Simulation summary

According to r2SCAN meta-GGA, B on Si's site next to a vacancy of Si in zinc-blende SiGe (F-43m) (an ordered alloy, net spin 1 μB at charge 0 and 2 μB at charge -1) (remark: the spin is unsure; such values missed their lab check) has an emission linewidth at 0 K for electron capture by the 0 charge state of 0.07 eV.
At the BEEF-vdW on rescaled rev-vdW-DF2 geometries level, Nb substituting for one Mo atom at a depth of 4.6 Å in Si-terminated hexagonal MoSi2(10-11) (remark: the same calculation in rev-vdW-DF2 missed its lab check on pure metals) shows a substitutional energy of Nb at the Mo site (μ_Nb and μ_Mo from the pure solids) of -0.13 eV.
According to PBEsol on rescaled r2SCAN geometries, B bound to the V vacancy in NV2 (P-31m) (B in 1-fold N coordination) (remark: not checked against measurements; the lowest interstitial has a host atom off its site, which may take a high barrier to reach; in the undisturbed crystal it would dissolve less, bind to vacancies more strongly and perhaps move faster) has a ZPE-uncorrected E_bind(B_i–vacancy) with attraction taken as positive of 0.47 eV and an energy released when the vacancy captures an interstitial B atom (positive if exothermic, with r²SCAN zero-point correction) of 0.50 eV.
According to DFT (PBEsol), P diffusion along the coincidence interface of Ir(111) with O-terminated α-quartz SiO2(0001) (matched at 13:4 surface cells, rotated by 13.9°, SiO2 strained by -0.4% and -0.4%) (remark: the same calculation in r2SCAN missed its lab check; an idealized interface; metastable, as the host can rebuild around the defect) has a ΔE_seg (reference: most stable solute site in bulk Ir, negative = segregation favored) of -3.46 eV.
According to r2SCAN+rVV10, a single W adatom on a coherently strained Ag bilayer on a substrate of Mo(110) (remark: probably depends on the cell's size; the added element's arrangement is assumed) has an adatom–Ag bond length (shortest) at the lowest-barrier diffusion transition state of 2.72 Å, a perpendicular height at the transition state for the most favourable hop, referenced to the clean surface's highest atom of 2.21 Å, an atoms-in-molecules (AIM) charge at the saddle point of the minimum-barrier hop of 0.24 e and an absolute value of the Hirshfeld-projected spin moment on the adatom, easiest-hop TS of 4.32 Bohr magnetons.
According to r2SCAN+rVV10, the etch step (*NH)(*O)SiF2 + HCl(g) → (*NH)SiClF2 + *OH (HCl breaking the Si-O back bond; once the site has reacted with 1 HF) on amorphous Si2N2O surface bearing 1.7 NH2 groups, 3.4 OH groups and 3.4 NH groups per square nanometer (the Si atom with initial neighbours F 1.58 Å, F 1.60 Å, O 1.62 Å, N 1.68 Å, cleaving its 1.62 Å bond, 1.18 nm² slab cell) (remark: this method missed its lab check on barriers; a higher saddle may lie on the way; its edge-sharing tetrahedra may be unusually reactive; one patch of a glass that a learned potential made; one site of one small amorphous model; the saddle covers only a later part of the step; the surface is metastable, as it has a lower form) has a saddle-point energy relative to the separated-reactant asymptote of 1.02 eV.
At the r2SCAN on HSE06 geometries level, a vacancy of P next to interstitial H in zinc-blende GaP (F-43m) (charge -1, spin 1/2, about Cs symmetry) shows a total gallium spin population of 0.56 electrons, a total hydrogen spin population of 0.08 electrons and a total phosphorus spin population of 0.36 electrons.
At the LDA on r2SCAN+rVV10 geometries level, a shorted capacitor of polar (Pca21) Hf0.5Zr0.5O2 (111) between Ir(111) electrodes (6 cation planes thick, ordered alloy, fcc Ir strained to fit the film, abrupt single-domain model, polarization counted from cubic fluorite, polarized from bottom to top, with one O vacancy in the outermost layer at the bottom interface, one per 45 Å², neutral cell) (remark: not checked against measurements) shows an uncorrected energy cost of creating a vacancy, taking O2 at 0 K as the reference state of 3.11 eV.
At the HSE06 hybrid DFT level, a defect pair of an As vacancy defect and a Zn-on-Ga substitution in zinc blende AsGa (F-43m) (net charge +1, electron spin 1/2, roughly Cs local symmetry) (remark: this charge is never the stable one) shows a total arsenic spin population of 0.25 electrons, a total gallium spin population of 0.70 electrons and a total zinc spin population of 0.04 electrons.
According to rev-vdW-DF2, an ordered monolayer of the alcohol C4H10O (R-OH → RO* + ½ H2, R = butyl) on unmodified platinum (111) (Γ = 3.75 molecules nm⁻², 1/cell) (remark: this kind of calculation missed its lab check) has a film thickness from the topmost atom of the uncoated substrate to the topmost atom of the monolayer, ignoring hydrogen of 4.7 Å.
According to r2SCAN+rVV10 on rev-vdW-DF2 geometries, an ordered monolayer of the thiol C10H5F17S (R-SH → RS* + H*, R = 1H,1H,2H,2H-perfluorodecyl, H* on a surface anion) on bare MgO(100) surface (Γ = 3.25 molecules nm⁻², 2/cell) (remark: not checked against measurements; protons moved, so the layer isn't quite the equation's product) has a reaction energy per molecule relative to the uncoated surface and gas-phase molecules (negative = favorable) of -1.37 eV.
According to r2SCAN meta-GGA, an In atom (with a share of the trapped electrons; neighbours O at 2.13, 2.20, 2.24, 2.25 and 2.36 Å; nearest metal Ga at 2.97 Å; 2.1 Å from the defect) at an O vacancy with one H 2.4 Å away (charge -1; as H on metal; the missing O was bonded to 3 In and 1 Ga; the metals nearest to the vacant site are Ga at 1.4 Å, In at 1.9 Å, In at 2.1 Å, In at 2.5 Å and Ga at 3.4 Å) in amorphous InGaZnO4 (remark: a learned potential made the glass; it may ionize in a larger cell; metals trap two of the electrons, and in HSE06 such forms are almost never as stable as charge +1) has a change in s-orbital occupation in the atomic sphere relative to the same atom in the defect-free structure of 0.06.